{"formula": "PuIn2Bi", "sg": "No. 123", "xc": "r2SCAN+rVV10", "states at Fermi level with spin-orbit coupling [per eV per atom]": 0.68}
{"formula": "GeRuTe", "sg": "P21/c", "case": "99Ru Mössbauer spectrum", "xc": "r2SCAN", "isomer shift against Ru metal (Ru) [mm/s]": -0.51, "quadrupole coupling (Ru) [mm/s]": 0.97, "field gradient Vzz (Ru) [×10²¹ V/m²]": 12.6, "field gradient's asymmetry (Ru)": 0.93}
{"formula": "Sr2Pd3AuSb4", "sg": "No. 115", "xc": "r2SCAN", "resistivity times mean free path along worst axis [×10⁻¹⁶ Ω m²]": 33.1}
{"formula": "La8Ru3Ir", "sg": "Cm", "xc": "r2SCAN", "states at the Fermi level [per eV per atom]": 0.71}
{"formula": "MgRhSn", "sg": "No. 216", "xc": "r2SCAN", "absorption of a small sphere in water (400 to 700 nm) [μm²/μm³]": 28, "absorption of a small sphere in water (700 to 1350 nm) [μm²/μm³]": 3.7}
{"formula": "Ca3Al3SbSi2O14", "sg": "No. 150", "xc": "r2SCAN", "mean Bader charge (Ca) [e]": 1.67, "mean Bader charge (Al) [e]": 2.57, "mean Bader charge (Sb) [e]": 3.11, "mean Bader charge (Si) [e]": 3.31, "mean Bader charge (O) [e]": -1.60}
{"formula": "Cs2Zn3GeP4", "sg": "No. 21", "xc": "r2SCAN+rVV10", "nearest neighbours (Ge–P) [Å]": 2.38, "nearest neighbours (Zn–P) [Å]": 2.45, "nearest neighbours (Cs–P) [Å]": 3.60}
{"formula": "ScCuSi2", "sg": "Cmcm", "xc": "r2SCAN", "interband ε2 (3 eV)": 16, "interband ε2 (5 eV)": 9.2}
{"formula": "C15H14N2O3", "sg": "No. 9", "xc": "r2SCAN+rVV10", "electrons per atom (filled shells, C 2p)": 2.7, "band centre from the valence band top (filled shells, C 2p) [eV]": -5.19, "electrons per atom (filled shells, H 1s)": 0.6, "band centre from the valence band top (filled shells, H 1s) [eV]": -5.74, "electrons per atom (filled shells, O 2p)": 4.4, "band centre from the valence band top (filled shells, O 2p) [eV]": -4.94}
{"formula": "NbVRhPt", "sg": "No. 47", "xc": "r2SCAN", "log moment slope with log volume": 4.44, "hydrostatic bulk modulus [GPa]": 224}
{"formula": "BaIr2Sn2", "sg": "No. 129", "xc": "r2SCAN", "elastic constant (C11) [GPa]": 150, "elastic constant (C12) [GPa]": 81.8, "elastic constant (C13) [GPa]": 85.2, "elastic constant (C33) [GPa]": 141, "elastic constant (C44) [GPa]": 41.5, "elastic constant (C66) [GPa]": 35.7}
{"formula": "BaMg11Pd", "sg": "No. 12", "xc": "r2SCAN", "reflectance (450 nm) [%]": 75, "reflectance (550 nm) [%]": 77, "reflectance (633 nm) [%]": 78, "reflectance (650 nm) [%]": 78}
{"formula": "Ag15AuIn4", "sg": "No. 123", "xc": "r2SCAN", "colour CIELAB (L*)": 94, "colour CIELAB (a*)": -1, "colour CIELAB (b*)": 9, "colour CIELAB (C*)": 9}
{"formula": "CuIn4SnS8", "sg": "No. 160", "xc": "r2SCAN", "elastic constant (C11) [GPa]": 116, "elastic constant (C12) [GPa]": 56.2, "elastic constant (C13) [GPa]": 48.5, "elastic constant (C33) [GPa]": 107, "elastic constant (C44) [GPa]": 22.4, "elastic constant (C14) [GPa]": 11.2}
{"formula": "Nb2Rh3Pt3", "sg": "No. 47", "xc": "r2SCAN", "interband ε2 (3 eV)": 39, "interband ε2 (5 eV)": 8.3}
{"formula": "OsCd2H6", "sg": "No. 225", "xc": "r2SCAN + spin-orbit coupling", "valence spin splitting [meV]": 0.00, "valence spin splitting coefficient α [eV Å]": 0.00, "conduction spin splitting [meV]": 0.00, "conduction spin splitting coefficient α [eV Å]": 0.00}
{"formula": "Mg3Pt3Ga2", "sg": "No. 193", "xc": "r2SCAN", "states at Fermi level with spin-orbit coupling [per eV per atom]": 0.31}
{"formula": "Fe3Co5", "sg": "Im-3m", "xc": "r2SCAN", "wavelength (dip in reflectance) [nm]": 580, "reflectance (dip in reflectance) [%]": 50}
{"formula": "Ba7Bi(BO3)6", "sg": "R-3", "xc": "r2SCAN", "electrons per atom (filled shells, Ba 5p)": 5.9, "band centre from the valence band top (filled shells, Ba 5p) [eV]": -11.06, "electrons per atom (filled shells, Bi 6s)": 1.6, "band centre from the valence band top (filled shells, Bi 6s) [eV]": -8.90, "electrons per atom (filled shells, Bi 6p)": 1.3, "band centre from the valence band top (filled shells, Bi 6p) [eV]": -5.11}
{"formula": "Rh2PdSb", "sg": "No. 123", "xc": "r2SCAN", "states at the Fermi level per eV per atom of its element (Rh 4d)": 1.17, "states at the Fermi level per eV per atom of its element (Pd 4d)": 0.74, "states at the Fermi level per eV per atom of its element (Sb 5s)": 0.008, "states at the Fermi level per eV per atom of its element (Sb 5p)": 0.024}
{"formula": "C6H12Li2O12S2", "sg": "No. 2", "xc": "r2SCAN+rVV10", "bulk modulus [GPa]": 30}
{"formula": "C12H26O2", "sg": "No. 14", "xc": "r2SCAN+rVV10", "volume [Å³ per atom]": 7.1}
{"formula": "Zr2Ni2GaSb", "sg": "No. 122", "xc": "r2SCAN", "mean electron effective mass [electron masses]": 0.69}
{"formula": "rhombohedral perovskite praseodymium orthoaluminate", "xc": "r2SCAN shifted to the HSE06 gap", "refractive index at 589 nm (across c)": 2.04, "refractive index at 589 nm (along c)": 2.02}